DFT results

* Hf2Ta2NbC5 (space group I4/mmm): DFT (PBEsol) C33 685.4 GPa, C44 184.7 GPa, Poisson's ratio from the Hill-averaged bulk and shear moduli 0.207, polycrystalline longitudinal elastic wave velocity v_l 6.831 km s⁻¹, transverse wave speed c_T in a polycrystalline solid 4.150 km s⁻¹, Debye temperature derived from elastic moduli 606.4 K
* YAuCuSi2 (space group I-4m2, #119): DFT (PBEsol) C33 234.2 GPa, C44 83.86 GPa, Poisson's ratio from the Hill-averaged bulk and shear moduli 0.278, polycrystalline longitudinal elastic wave velocity v_l 5.225 km s⁻¹, transverse wave speed c_T in a polycrystalline solid 2.896 km s⁻¹, Debye temperature derived from elastic moduli 376.7 K
* Y2AgSn (space group P4/mmm, #123): HISS C33 97.05 GPa, C44 44.06 GPa, Poisson's ratio from the Hill-averaged bulk and shear moduli 0.289
* K3Ag3Sb2 (space group R-3m, #166): DFT (PBEsol) C33 41.17 GPa, C44 11.95 GPa, Poisson's ratio from the Hill-averaged bulk and shear moduli 0.286, polycrystalline longitudinal elastic wave velocity v_l 2.792 km s⁻¹, transverse wave speed c_T in a polycrystalline solid 1.528 km s⁻¹, Debye temperature derived from elastic moduli 163.5 K
* Ag4GeSb3Te8 (space group R-3m, #166): DFT (PBEsol) C33 78.78 GPa, C44 31.25 GPa, Poisson's ratio from the Hill-averaged bulk and shear moduli 0.336
* SrPd2P4 (space group I4/mmm, #139): DFT (PBEsol) C33 153.6 GPa, C44 27.80 GPa, Poisson's ratio from the Hill-averaged bulk and shear moduli 0.348, polycrystalline longitudinal elastic wave velocity v_l 5.363 km s⁻¹, transverse wave speed c_T in a polycrystalline solid 2.586 km s⁻¹, Debye temperature derived from elastic moduli 324.6 K
* SrMg2Rh2 (space group P4/mbm, #127): DFT (PBEsol) C33 124.7 GPa, C44 29.41 GPa, Poisson's ratio from the Hill-averaged bulk and shear moduli 0.296, polycrystalline longitudinal elastic wave velocity v_l 4.607 km s⁻¹, transverse wave speed c_T in a polycrystalline solid 2.481 km s⁻¹, Debye temperature derived from elastic moduli 311.9 K
* Al3B3As4Sb2 (space group P3m1, #156): r2SCAN meta-GGA C33 209.5 GPa, C44 48.65 GPa, Poisson's ratio from the Hill-averaged bulk and shear moduli 0.231, empirical Vickers hardness estimate 8.283 GPa
* AuCu4 (space group I4/m): DFT (PBEsol) C33 201.6 GPa, C44 75.83 GPa, Poisson's ratio from the Hill-averaged bulk and shear moduli 0.370, polycrystalline longitudinal elastic wave velocity v_l 4.431 km s⁻¹, transverse wave speed c_T in a polycrystalline solid 2.014 km s⁻¹, Debye temperature derived from elastic moduli 290.9 K
* Ni2HfGe2 (space group I4/mmm, #139): DFT (PBEsol) C33 255.6 GPa, C44 66.50 GPa, Poisson's ratio from the Hill-averaged bulk and shear moduli 0.355, polycrystalline longitudinal elastic wave velocity v_l 4.853 km s⁻¹, transverse wave speed c_T in a polycrystalline solid 2.303 km s⁻¹, Debye temperature derived from elastic moduli 317.9 K
* NbIr3 (space group R-3m, #166): HSE06 hybrid DFT C33 742.7 GPa, C44 223.1 GPa, Poisson's ratio from the Hill-averaged bulk and shear moduli 0.221, polycrystalline longitudinal elastic wave velocity v_l 5.994 km s⁻¹, transverse wave speed c_T in a polycrystalline solid 3.586 km s⁻¹, Debye temperature derived from elastic moduli 483.3 K
* V5Al3 (space group I-4m2, #119): DFT (PBEsol) C33 234.1 GPa, C44 95.41 GPa, Poisson's ratio from the Hill-averaged bulk and shear moduli 0.340
* Zr4GaSnC2 (space group P-6m2, #187): DFT (PBEsol) C33 249.1 GPa, C44 97.08 GPa, Poisson's ratio from the Hill-averaged bulk and shear moduli 0.222, polycrystalline longitudinal elastic wave velocity v_l 6.179 km s⁻¹, transverse wave speed c_T in a polycrystalline solid 3.695 km s⁻¹, Debye temperature derived from elastic moduli 472.6 K
* Hf3ZrBi2P2 (space group P3m1): DFT (PBEsol) C33 195.9 GPa, C44 110.5 GPa, Poisson's ratio from the Hill-averaged bulk and shear moduli 0.263
* Ni2Cu2Al3 (space group R3m, #160): DFT (PBEsol) C33 277.2 GPa, C44 62.82 GPa, Poisson's ratio from the Hill-averaged bulk and shear moduli 0.314, polycrystalline longitudinal elastic wave velocity v_l 5.903 km s⁻¹, transverse wave speed c_T in a polycrystalline solid 3.075 km s⁻¹, Debye temperature derived from elastic moduli 440.1 K
* Nb3Ru4Cu (space group I4/mmm, #139): DFT (PBEsol) C33 371.1 GPa, C44 106.4 GPa, Poisson's ratio from the Hill-averaged bulk and shear moduli 0.324, polycrystalline longitudinal elastic wave velocity v_l 6.061 km s⁻¹, transverse wave speed c_T in a polycrystalline solid 3.093 km s⁻¹, Debye temperature derived from elastic moduli 420.7 K
* LaCuNiGe2 (space group P4/nmm): DFT (PBEsol) C33 177.0 GPa, C44 74.93 GPa, Poisson's ratio from the Hill-averaged bulk and shear moduli 0.278, polycrystalline longitudinal elastic wave velocity v_l 5.008 km s⁻¹, transverse wave speed c_T in a polycrystalline solid 2.778 km s⁻¹, Debye temperature derived from elastic moduli 357.8 K
* Ca6AuAg (space group I4/mmm): DFT (PBEsol) C33 36.80 GPa, C44 15.68 GPa, Poisson's ratio from the Hill-averaged bulk and shear moduli 0.284, polycrystalline longitudinal elastic wave velocity v_l 3.542 km s⁻¹, transverse wave speed c_T in a polycrystalline solid 1.944 km s⁻¹, Debye temperature derived from elastic moduli 204.2 K
* Ti4TaRu3Cu2 (space group R3m, #160): DFT (PBEsol) C33 327.4 GPa, C44 44.68 GPa, Poisson's ratio from the Hill-averaged bulk and shear moduli 0.385, polycrystalline longitudinal elastic wave velocity v_l 5.399 km s⁻¹, transverse wave speed c_T in a polycrystalline solid 2.339 km s⁻¹, Debye temperature derived from elastic moduli 323.6 K
* Ta6Ru7 (space group R-3m): DFT (PBEsol) C33 451.6 GPa, C44 79.97 GPa, Poisson's ratio from the Hill-averaged bulk and shear moduli 0.345, polycrystalline longitudinal elastic wave velocity v_l 5.239 km s⁻¹, transverse wave speed c_T in a polycrystalline solid 2.547 km s⁻¹, Debye temperature derived from elastic moduli 341.5 K
* Ru3ZnSi2 (space group P4/mmm, #123): DFT (PBEsol) C33 361.5 GPa, C44 97.63 GPa, Poisson's ratio from the Hill-averaged bulk and shear moduli 0.304, polycrystalline longitudinal elastic wave velocity v_l 6.444 km s⁻¹, transverse wave speed c_T in a polycrystalline solid 3.421 km s⁻¹, Debye temperature derived from elastic moduli 488.8 K
* BaBrI (space group P-62m, #189): DFT (PBEsol) C33 40.93 GPa, C44 17.48 GPa, Poisson's ratio from the Hill-averaged bulk and shear moduli 0.292, polycrystalline longitudinal elastic wave velocity v_l 3.009 km s⁻¹, transverse wave speed c_T in a polycrystalline solid 1.631 km s⁻¹, Debye temperature derived from elastic moduli 164.8 K
* V5CoPt4 (space group P4/mmm): DFT (PBEsol) C33 446.1 GPa, C44 164.9 GPa, Poisson's ratio from the Hill-averaged bulk and shear moduli 0.273, polycrystalline longitudinal elastic wave velocity v_l 5.781 km s⁻¹, transverse wave speed c_T in a polycrystalline solid 3.230 km s⁻¹, Debye temperature derived from elastic moduli 451.9 K
* V2MoGe2 (space group P4/mbm, #127): HSE06 hybrid DFT C33 293.4 GPa, C44 123.2 GPa, Poisson's ratio from the Hill-averaged bulk and shear moduli 0.280, polycrystalline longitudinal elastic wave velocity v_l 6.552 km s⁻¹, transverse wave speed c_T in a polycrystalline solid 3.624 km s⁻¹, Debye temperature derived from elastic moduli 497.1 K